LDA gives In2Ga2Al2Sb5As (P1) a mixing energy relative to InGaAlAs$_{3}$ and InGaAlSb$_{3}$ in the Cc structure of 6.474 meV per atom.